DFT results

Q: What does rev-vdW-DF2 give for the band of the bend of SH bonded to Zn (one mode per cell) at the reacting site before the step S-H* + HfCl4 → S-HfCl3* + HCl on H2S/zb-ZnS(110) (one molecule per top-layer Zn, 1/3 dissociated into SH and H) (A_cell = 1.2 nm²) (remark: not checked against measurements)?
A: The infrared intensity per cell for polarization perpendicular to the surface is 4.3 km/mol.